First-principles data

We ran one-shot HSE06 on r2SCAN+rVV10 orbitals and geometries on an unsupported (101) nanosheet comprising 8 cationic layers of orthorhombic Pca21-Hf$_{0.5}$Zr$_{0.5}$O$_{2}$ (polar along c, Hf and Zr ordered in alternate layers, positive face carrying 2 extra OH⁻ and negative face 2 extra H⁺ per 37 Å²) (remark: not checked against measurements; it may have no barrier to the lower form; sensitive to the arrangement of H; only metastable; the k-mesh can miss a band edge) and found that its ionisation energy of the positively polarised face is 6.53 eV, its ionization energy of the negative polar surface is 5.96 eV, its electron affinity of the positive polar surface is 1.78 eV, its electron affinity (EA) on the face with negative polarisation charge is 1.21 eV and its computed energy band gap (counting any surface states) is 4.75 eV. We ran HSE06 on r2SCAN+rVV10 geometries on an unsupported (111) nanosheet comprising 3 cationic layers of orthorhombic Pca21-ZrO$_{2}$ (polar along c, each face carrying 4 H$_{2}$O per 46 Å² cell, with 1 H⁺ fewer on the positive face and 1 more on the negative face) (remark: this method missed its lab check; some molecules are loosely bound and turn easily; sensitive to the arrangement of H; the k-mesh can miss a band edge) and found that its bulk-based ionization potential (IP) of the positive polar face is 6.87 eV and its bulk-referenced IP on the negative side of the polarization is 6.23 eV. We ran HSE06 on r2SCAN+rVV10 geometries on an unsupported (111) nanosheet comprising 3 cationic layers of orthorhombic Pca21-HfO$_{2}$ (polar axis [001], adsorbed species: OH⁻ (positive face) and H⁺ (negative face), 1 each per 45 Å²) (remark: not checked against measurements; sensitive to the arrangement of H; the k-mesh can miss a band edge) and found that its ionisation energy of the positively polarised face is 7.21 eV, its ionization energy of the negative polar surface is 6.79 eV, its electron affinity of the positive polar surface is 1.67 eV, its electron affinity (EA) on the face with negative polarisation charge is 1.25 eV and its computed energy band gap (counting any surface states) is 5.54 eV.